Simulation summary

With HSEsol, we obtain for the point defect Pd_Ir in Y3Ir2RhZn3 (space group P-62m, no. 189) (25% Pd) a near-Fermi-level density of states (DOS, window half-width ≈ 0.4 eV) of 0.425 states/eV per atom.
With HSE06 hybrid DFT, we obtain for the point defect Pt_Pd (q = 0) in PtPdIn (space group C2/m, no. 12) (36-atom cell) a near-Fermi-level density of states (DOS, window half-width ≈ 0.4 eV) of 0.259 states/eV per atom.
With DFT (PBEsol), we obtain for Sr3Au4Al2 (space group C2/m) (remark: without LO-TO splitting) a highest phonon wavenumber at q = 0 (without LO–TO splitting) of 266 1/cm.
Calculations on the point defect Mo_Ge in A15 V3Ge (1 in 8) with r2SCAN meta-GGA yield an a-axis length of 4.742 Å, a mean distance between the dopant and its 12 nearest neighbours of 2.669 Å and a ΔV/V (per-atom volumes) of 0.406 %.